When an O vacancy near the interface of SiO2 on Si0.75Ge0.25(001) strained to Si (5.7 Å into the amorphous SiO2 from interface 1, total charge 0, reaction: Si-Si + HF → Si-F + H-Si) is calculated with HISS + transition-state theory with a kT/h prefactor (remark: one path at one site in one model; an end point may not be fully relaxed; the reactants have a lower arrangement; not checked against measurements), the log10(kf/s⁻¹) with zero-point energy correction at 125 °C is -2.2 and the log10(kf/s⁻¹) with zero-point energy correction at 400 °C is 4.2.

When N diffusion along the Σ13 (31-40)[0001] symmetric tilt grain boundary in hcp Ru is calculated with RPBE (remark: the same calculation in r2SCAN missed its lab check), the solute segregation energy from the preferred site in bulk ruthenium (negative for binding) is -1.39 eV.

We ran LAK ΔSCF on r2SCAN geometries on a random atom in amorphous In-Ga-Zn oxide (In:Ga:Zn = 5:1:3) (defect-free) (remark: not checked against measurements; a learned potential made the glass) and found that its Zn 2p core-level binding energy shift relative to the Zn average in the defect-free film (maximum over 12 sites) is 0.58 eV, its 1σ spread of the Zn 2p core-level binding-energy shift over 12 sites is 0.25 eV, its avg. ΔBE(Zn 2p) (9 sites bonded to 4 O, vs. mean Zn BE of the defect-free film) is -0.05 eV and its avg. ΔBE(Zn 2p) (3 sites bonded to 5 O, vs. mean Zn BE of the defect-free film) is -0.10 eV.

We ran HSE06 ΔSCF on r2SCAN geometries on the metal atom (of those within 4 Å) whose 1s level changes most at interstitial H (charge +1) in amorphous In-Ga-Zn oxide (In:Ga:Zn = 4:1:1) (remark: not checked against measurements; a learned potential made the glass; without the cell's charged background, about 0.2 eV higher per unit of positive charge; some sites include a lasting rearrangement of the glass) and found that its mean Zn 2p core-level binding-energy shift over 4 Zn sites (relative to the Zn mean in the defect-free film) is -0.01 eV, its Zn 2p BE shift vs. the defect-free film's Zn mean (lowest of 4 Zn sites) is -0.47 eV and its Eb(Zn 2p, highest of 4 Zn sites) − Eb(Zn 2p, defect-free film mean) is 0.35 eV.

We ran r2SCAN ΔSCF on HSE06 geometries on an O atom (bonded to 1 Ga at 1.85 Å, 1 Zn at 2.02 Å and 2 In at 2.25 to 2.27 Å; 2.3 Å from the defect's centre; 3.2 Å into the amorphous InGaZn4O7 from the interface) at a Zn vacancy with added H (charge -1; 1.4 Å into the amorphous InGaZn4O7 from the interface) in a stack of amorphous HfO2 on amorphous InGaZn4O7 (remark: atoms' shifts narrowly missed their lab check; one small model of the interface; includes a wider rearrangement of the stack; the passivant doesn't stay bonded at the defect) and found that its O 1s CLS vs. mean BE inside defect-free a-InGaZn4O7 is 0.10 eV.

When the solution-phase Si-Si bond oxidation of SiH(SiH3)2-SiH3 (Si cluster model, oxidizer: H2O2, solvent: water) (one-step oxidation at an etchant concentration of 1 mol/L, without further explicit waters) is calculated with ωB97M-V/C-PCM//B3LYP-D4 (remark: this method missed its lab check; the change with temperature is unreliable), the log10 of the Eyring rate constant per bond (s⁻¹) at 80 °C and 1 M etchant is -13.3.

When an O vacancy filled by one H in amorphous In-Si-Zn oxide, In:Si:Zn atomic ratio 3:1:2 (mean value over the sites) is calculated with HSE06 (relaxed in HSE06) (remark: a learned potential made the glass; not checked against measurements), the ΔE_fill per H from H2 gas, empty vacancy q = 0, filled vacancy q = +1, EF at CBM (negative = energetically favourable) is -0.19 eV and the ΔE_fill per H from H2 gas, empty vacancy q = +2, filled vacancy q = +1, EF at CBM (negative = energetically favourable) is -0.53 eV.

We ran optB88-vdW//rev-vdW-DF2 on CH3F adsorbed on the TiSi2 (131) facet terminated by silicon and titanium (C54 structure, a axis shortest, c axis longest) (remark: the same calculation in rev-vdW-DF2 missed its lab check on binding energies) and found that its adsorption Gibbs free energy ΔG_ads(T, p) at T = 200 °C and p = 10 Pa, harmonic approximation is 0.24 eV, its adsorption Gibbs free energy ΔG_ads(T, p) at T = 300 °C and p = 10 Pa, harmonic approximation is 0.45 eV and its adsorption Gibbs free energy ΔG_ads(T, p) at T = 400 °C and p = 10 Pa, harmonic approximation is 0.66 eV.